Computed values

PET-OMat-S+D3(BJ) (machine-learned potential) predicts that Se incorporated on the Cl sublattice in Cs2AgAuCl2Br4 in I4/mmm (1 in 8) has a substitution energy of 2.7 eV.
HSE06 gives Re incorporated on the Ru sublattice (next to 5 As and 1 P) in ordered RuAs1.5P0.5 in Pm (1 in 8) (remark: doubtful: it includes the strain energy of another functional's geometry) a substitution energy of 1.6 eV.
LDA predicts that Sc incorporated on the Sb sublattice in SnSb2Te4 in R-3m (1 in 8) (remark: doubtful: it includes the strain energy of another functional's geometry) has a substitution energy of -2.6 eV.
optPBE-vdW gives Co incorporated on the Ni sublattice in Ta3Ni in Pm-3n (1 in 8) a substitution energy of -0.1 eV.
SCAN+rVV10 predicts that S incorporated on the N sublattice (site 4 of 7) in Sc4Al3N7 in Cm (1 in 21) (remark: doubtful: it includes the strain energy of another functional's geometry) has a substitution energy of 2.5 eV.
vdW-DF2 predicts that Ti incorporated on the Zr sublattice in Zr2Pd9Ga in P4/mmm (1 in 4) has a substitution energy of 0.9 eV.
optB88-vdW predicts that Se substituting for Te (site 3 of 4) in GeBi4Te7 in P-3m1 (1 in 21) (remark: doubtful: it includes the strain energy of another functional's geometry) has a substitution energy of -0.1 eV.
PBEsol gives Cd incorporated on the Ti sublattice (15-fold site) in pentatitanium trisilicide in P63/mcm (1 in 20) a substitution energy of 1.8 eV.
MACE-MPA-0 (machine-learned potential) gives Te substituting for As in In2Al2P3As in Fmm2 (1 in 4) a substitution energy of 0.1 eV.
r2SCAN gives Zn incorporated on the Cu sublattice in chalcopyrite CGSe (1 in 10) a substitution energy of 0.6 eV.
r2SCAN+D3(BJ)-ATM predicts that Zn substituting for In in Zr4InN2 in Cmcm (1 in 4) (remark: doubtful: it includes the strain energy of another functional's geometry) has a substitution energy of -0.2 eV.
SG4 gives Zr incorporated on the Nb sublattice in SrNbIr2Al in I-4m2 (1 in 5) a substitution energy of -0.7 eV.
r2SCAN+SOC predicts that I incorporated on the Se sublattice in La3Se4 in I-43d (1 in 16) (remark: doubtful: it includes the strain energy of another functional's geometry) has a substitution energy of 2.0 eV.
HSE06 predicts that Pb incorporated on the Zn sublattice in Zn2PN3 in Cmc21 (1 in 12) has a substitution energy of 4.1 eV.
r2SCAN predicts that Zn substituting for Fe in FeIr4 in C2/m (1 in 6) has a substitution energy of 0.1 eV.
r2SCAN predicts that Ge incorporated on the Si sublattice (3-fold site) in CeCoSi2 in Cmcm (1 in 16) has a substitution energy of 0.1 eV.